MgCu3 (P63/mmc)
functional: DFT (r2SCAN)
density: 6.47 g/cm³
energy above competing phases: 32 meV/atom
cohesive energy: 3.41 eV/atom
states at Fermi level: 0.33 per eV per atom

Mg16Co15SnGe16 (I-42m)
functional: DFT (r2SCAN)
density: 5.64 g/cm³
energy above competing phases: 41 meV/atom
cohesive energy: 3.58 eV/atom
states at Fermi level: 0.44 per eV per atom

monoclinic In$_{24}$IrSi$_{23}$O$_{72}$ (C2)
functional: DFT (r2SCAN)
density: 4.88 g/cm³
energy above competing phases: 125 meV/atom
cohesive energy: 5.45 eV/atom

tetragonal ReAl (P4/nmm)
functional: DFT (r2SCAN)
density: 12.55 g/cm³
energy above competing phases: -25 meV/atom
cohesive energy: 5.93 eV/atom
states at Fermi level: 0.15 per eV per atom